Computed values

| Formula | Symmetry | System | experiment | Functional | Remark | Result |
|---|---|---|---|---|---|---|
| B2F8V | C2/m, No. 12 | - | - | r2SCAN+D3(BJ) | - | lowest optical phonon at the zone centre (negative if imaginary) 83.37 cm⁻¹ |
| CsMgSb | P4/nmm, No. 129 | - | - | r2SCAN | - | lowest optical phonon at the zone centre (negative if imaginary) 52.00 cm⁻¹; mean lattice thermal conductivity at 300 K 2.207 W/(m K); lattice thermal conductivity across the c axis at 300 K 2.890 W/(m K); lattice thermal conductivity along the c axis at 300 K 0.842 W/(m K); mean lattice thermal conductivity at 300 K with a single isotope of each element 2.234 W/(m K) |
| Na3SSe3Ta | R3m, No. 160 | - | - | HLE16 | doubtful | hole mass (harmonic mean over directions) 6.523 m_e |
| wurtzite MgTe | P63mc | +1.5% shear strain between [11-20] and [0001] | unstrained MgTe (β, wurtzite, P63mc): band gap 3.49 eV (direct) | HSE06 | - | theoretical band gap 3.27 eV |